When a self-trapped hole in Na2PtH6 [Fm-3m] is calculated with r2SCAN, the trapping energy E_trap is 1.07 eV, the level position above the VBM is 2.80 eV and the strain energy of the distorted lattice is 1.73 eV.
We ran r2SCAN+rVV10 on a small electron polaron in potassium hexabromoselenate [P4/mnc] and found that its trapping energy E_trap is 0.50 eV, its Ec − Et is 1.49 eV and its strain energy of the distorted lattice is 0.99 eV.
When a self-trapped electron in HgCdS2 [Pmn21] is calculated with r2SCAN+rVV10 (remark: no self-trapped carrier was found), the trapping energy E_trap is 0.00 eV.
We ran r2SCAN on a small electron polaron in X2-yttrium orthosilicate and found that its trapping energy E_trap is 0.25 eV, its Ec − Et is 1.36 eV and its strain energy of the distorted lattice is 1.11 eV.
When a small electron polaron in C₁₂H₁₆CaK₂N₁₂O₁₆ [C2/m] is calculated with r2SCAN+rVV10, the trapping energy E_trap is 0.90 eV, the Ec − Et is 3.22 eV and the strain energy of the distorted lattice is 2.32 eV.
When a hole trapped by its own lattice distortion in MgCoBO₄ [Pnma] is calculated with r2SCAN, the trapping energy E_trap is 0.47 eV, the level position above the VBM is 1.01 eV, the strain energy of the distorted lattice is 0.54 eV and the hopping barrier is 0.11 eV.
We ran r2SCAN on a small electron polaron in KCuZrSe₃ [Cmcm] (remark: no self-trapped carrier was found) and found that its trapping energy E_trap is 0.00 eV.
We ran r2SCAN on a hole trapped by its own lattice distortion in InAsF₆ [R3̄] and found that its trapping energy E_trap is 1.58 eV, its level position above the VBM is 3.36 eV, its strain energy of the distorted lattice is 1.78 eV and its hopping barrier is 0.45 eV.
We ran r2SCAN on a hole trapped by its own lattice distortion in Ga₂SiS [I4̄2d] (remark: no self-trapped carrier was found) and found that its trapping energy E_trap is 0.00 eV.
When a hole trapped by its own lattice distortion in Zn₂GaPN₄ [I4̄] is calculated with r2SCAN (remark: no self-trapped carrier was found), the trapping energy E_trap is 0.00 eV.
We ran r2SCAN on a hole trapped by its own lattice distortion in half-Heusler ScPtSb (remark: no self-trapped carrier was found) and found that its trapping energy E_trap is 0.00 eV.
We ran r2SCAN on a hole trapped by its own lattice distortion in SrYF₅ [C2/c] and found that its trapping energy E_trap is 1.85 eV, its level position above the VBM is 4.70 eV and its strain energy of the distorted lattice is 2.85 eV.